PET-OMat-S (machine-learned potential) predicts that Cu4NaSe3S (P3m1, No. 156) has a volume per atom of 19 Å^3/atom.
HSE predicts that AgAu2Y3CdMg2 (Amm2, No. 38) has a volume per atom of 23 Å^3/atom.
HSE predicts that the (101) surface of AuGaSe2 (I-42m) (5.1 Å film) has a calculated direct band gap of 2.767 eV.
PBEsol+D3(BJ) predicts that Br_I in a sheet of TlCaTeI (1 of 9 replaced) (remark: doubtful) has a conduction band minimum below the vacuum level of 3.6 eV.
HSE gives ZnCaBa4 (P4/mmm, No. 123) a N(E) within ~0.4 eV of E_F of 1.137 states/eV per atom.
HSE06+D3 predicts that Ga3Al3In2Te4S4 (Cm, No. 8) has a calculated band gap E_g of 0.6 eV.
MACE-MPA-0 (machine-learned potential) predicts that Ag_Rh in Rh2ScSi2 (I4/mmm, No. 139) (1 of 10 replaced) has a ΔE_sub of 2.2 eV.
optB88-vdW gives a neutral Ga-on-As antisite (site 1 of 2) in Ga4As3Sb (I-42m) (40-atom cell, from the pure elements) (remark: doubtful: it includes the strain energy of another functional's geometry) a formation energy of 1.7 eV.